With r2SCAN+rVV10, we obtain for KTaSe3 (C2/m) (no spin) a calculated least direct gap of 0.36 eV.